Computed values

With r2SCAN+rVV10, we obtain for wurtzite AlN with 16.7% Ca and 16.7% Si on the cation sublattice ((0001) film, +2% biaxial strain, Al32Ca8Si8N48 SQS cell, homogeneous polarization switching via the h-BN-like structure) a volume per cation site (TS) of 20.59 Å^3, an axial ratio c/a at the transition state of 1.393 and a calculated bandgap energy (at the transition state) of 2.93 eV.

Calculations on B4 Al0.67Sc0.33N with 2.08% As occupancy of the anion site (no applied stress, one quasirandom Al32Sc16N47As supercell, lowest-energy route found for polarity inversion of 48 f.u., path unconstrained) with r2SCAN+rVV10 yield a volume per cation site (TS) of 23.55 Å^3, an axial ratio c/a at the transition state of 1.507 and a calculated bandgap energy (at the transition state) of 2.72 eV.

With r2SCAN+rVV10, we obtain for Pca2₁ ZrO2 with 3.12% Be on cation sites, compensated by vacancies on 1.56% of O sites ((001) epitaxial film, biaxial strain of -2%, alloy modelled by one Zr31BeO63 SQS, spatially uniform switching where the spacer layers turn polar and the polar layers turn into spacers) a volume per cation site (TS) of 33.05 Å^3 and a calculated bandgap energy (at the transition state) of 4.36 eV.

Calculations on (In, Y) co-doped layered hexagonal AlN with 12.5% In and 12.5% Y on the cation sites, layers held flat (cell and ions relaxed to zero stress, single Al36In6Y6N48 SQS cell) with r2SCAN+rVV10 yield a volume per cation site of 22.46 Å^3 and a c/a of 1.286.

Calculations on polar o-ZrO2 co-doped on the cation sublattice with Y (6.25%) and Nb (6.25%) (film orientation (001), biaxial strain +2%, one Zr28Y2Nb2O64 SQS, switching path: uniform, via Pbcm, oxygen through the cation planes) with r2SCAN+rVV10 yield a volume per cation site (TS) of 33.85 Å^3 and a calculated bandgap energy (at the transition state) of 3.34 eV.

With r2SCAN+rVV10, we obtain for Pca2₁ HfO2 with 6.25% Ca on cation sites, compensated by vacancies on 3.12% of O sites (film orientation (111), biaxial strain -2%, one Hf30Ca2O62 SQS, switching path: uniform, via Pbcm, oxygen through the cation planes) a volume per cation site (TS) of 32.37 Å^3 and a calculated bandgap energy (at the transition state) of 3.90 eV.

With r2SCAN+rVV10, we obtain for antipolar orthorhombic (Pbca) Hf0.25Zr0.75O2 doped with 12.5 cat.% Al, charge-compensated by oxygen vacancies on 3.12% of the O sites (cell and ions relaxed to zero stress, single Zr21Hf7Al4O62 SQS cell) a volume per cation site of 32.65 Å^3.

Calculations on Sn-doped polar orthorhombic HfO2 (Pca2₁) with Sn on 6.25% of cation sites ((111) epitaxial film, biaxial strain of -2%, alloy modelled by one Hf30Sn2O64 SQS, spatially uniform switching where the spacer layers turn polar and the polar layers turn into spacers) with r2SCAN+rVV10 (remark: another path to the same state is lower) yield a volume per cation site (TS) of 33.86 Å^3 and a calculated bandgap energy (at the transition state) of 4.73 eV.

With r2SCAN+rVV10, we obtain for Ce:HfO2 in the non-polar Pbcn phase, 12.5% Ce on cation sites (epitaxially strained to the (111) plane of the polar phase at +2% biaxial strain, in its own lowest-energy orientation, single Hf28Ce4O64 SQS) a volume per cation site of 36.57 Å^3 and a half the trace of the in-plane stress tensor (tensile positive) of 3.5 GPa.

Calculations on antipolar orthorhombic (Pbca) ZrO2 with La on 6.25% of the cation sites and Ta on 6.25% of the cation sites (clamped to the polar phase's (001) plane at 0% biaxial strain, in its own lowest orientation, one quasi-random Zr28La2Ta2O64 cell) with r2SCAN+rVV10 yield a volume per cation site of 34.16 Å^3 and a half the trace of the in-plane stress tensor (tensile positive) of -0.1 GPa.

Calculations on polar o-Hf0.5Zr0.5O2 co-doped on the cation sublattice with Y (6.25%) and Ta (6.25%) (epitaxially strained to the (001) plane of the polar phase at 0% biaxial strain, in its own lowest-energy orientation, single Hf14Zr14Y2Ta2O64 SQS) with r2SCAN+rVV10 yield a volume per cation site of 33.66 Å^3 and a half the trace of the in-plane stress tensor (tensile positive) of 0.0 GPa.

With r2SCAN+rVV10, we obtain for zinc blende AlN with B on 4.17% of the cation sites and Gd on 4.17% of the cation sites (stress-free, one quasi-random Al44B2Gd2N48 cell) a volume per cation site of 20.94 Å^3.

Calculations on polar orthorhombic (Pca21) Hf0.5Zr0.5O2 with Sr on 3.12% of the cation sites and compensating vacancies on 1.56% of the O sites ((001) film at +1% biaxial strain, one quasi-random Zr16Hf15SrO63 cell, uniform polarization reversal with oxygen crossing the cation planes, through Pbcm) with r2SCAN+rVV10 yield a volume per cation site (TS) of 33.31 Å^3 and a calculated bandgap energy (at the transition state) of 3.70 eV.

With r2SCAN+rVV10, we obtain for Ce-doped polar orthorhombic Hf0.5Zr0.5O2 (Pca2₁) with Ce on 12.5% of cation sites ((001) epitaxial film, biaxial strain of +2%, alloy modelled by one Hf14Zr14Ce4O64 SQS, spatially uniform switching where the spacer layers turn polar and the polar layers turn into spacers) a volume per cation site (TS) of 35.67 Å^3 and a calculated bandgap energy (at the transition state) of 2.30 eV.

Calculations on o-ZrO2 (Pca2₁, polar) with 3.12% of O sites vacant and uncompensated ((001) film, in-plane strain -2% (biaxial), Zr32O62 cell, uniform P → −P path via the tetragonal structure) with r2SCAN+rVV10 yield a volume per cation site (TS) of 33.01 Å^3 and a calculated bandgap energy (at the transition state) of 1.36 eV.

Calculations on polar orthorhombic (Pca21) Hf0.5Zr0.5O2 with Se on 1.56% of the anion sites (stress-free, one quasi-random Hf16Zr16O63Se cell, uniform polarization reversal with oxygen crossing the cation planes, through Pbcm) with r2SCAN+rVV10 yield a volume per cation site (TS) of 33.20 Å^3 and a calculated bandgap energy (at the transition state) of 3.51 eV.

With r2SCAN+rVV10, we obtain for polar orthorhombic (Pca21) HfO2 with Y on 6.25% of the cation sites and compensating vacancies on 1.56% of the O sites ((111) film at +1% biaxial strain, one quasi-random Hf30Y2O63 cell, uniform polarization reversal with the polar and spacer layers swapping roles) (remark: another path to the same state is lower) a volume per cation site (TS) of 35.13 Å^3 and a calculated bandgap energy (at the transition state) of 4.06 eV.

Calculations on polar orthorhombic (Pca21) Hf0.5Zr0.5O2 with C on 1.56% of the anion sites and compensating vacancies on 1.56% of the O sites (stress-free, one quasi-random Hf16Zr16CO62 cell) with r2SCAN+rVV10 yield a volume per cation site of 33.63 Å^3 and a mean polar displacement of the anions from their fluorite sites of 0.252 Å.

Calculations on Ge,Ce co-doped antipolar orthorhombic Pbca Hf0.5Zr0.5O2 with 3.12% Ge and 3.12% Ce on the cation sites (cell and ions relaxed to zero stress, single Hf15Zr15GeCeO64 SQS cell) with r2SCAN+rVV10 yield a volume per cation site of 33.32 Å^3.

With r2SCAN+rVV10, we obtain for ZrO2 in space group Pca2₁ (No. 29) ((101) film, +2% biaxial strain, homogeneous switching via Pbcm with O crossing the cation planes) a volume per cation site (TS) of 34.21 Å^3 and a calculated bandgap energy (at the transition state) of 4.47 eV.

With r2SCAN+rVV10, we obtain for polar orthorhombic Hf0.5Zr0.5O2 (space group Pca2_1) with 12.5% of the cations replaced by Gd and 6.25% of the anions replaced by F (cell and ions relaxed to zero stress, single Hf14Zr14Gd4O60F4 SQS cell) a volume per cation site of 34.53 Å^3 and a mean polar displacement of the anions from their fluorite sites of 0.278 Å.

With r2SCAN+rVV10, we obtain for ZnO with 25% cation-site Be doping in the layered-hexagonal (h-BN-type) phase, layers held planar (lattice-matched in plane to wurtzite (0001), biaxially strained by +3%, one SQS supercell (Zn36Be12O48)) a volume per cation site of 20.61 Å^3, a c/a of 1.478 and a half the trace of the in-plane stress tensor (tensile positive) of -1.5 GPa.

Calculations on Pca2₁ ZrO2 with 6.25% Nd on cation sites, compensated by vacancies on 1.56% of O sites (epitaxially strained to the (111) plane of the polar phase at 0% biaxial strain, in its own lowest-energy orientation, single Zr30Nd2O63 SQS) with r2SCAN+rVV10 yield a volume per cation site of 34.48 Å^3 and a half the trace of the in-plane stress tensor (tensile positive) of 0.1 GPa.

With r2SCAN+rVV10, we obtain for terbium-doped o-HfO2 (Pbcn), dopant content 6.25% of cation sites, compensating oxygen-vacancy content 1.56% of oxygen sites (cell and ions relaxed to zero stress, single Hf30Tb2O63 SQS cell) a volume per cation site of 36.35 Å^3.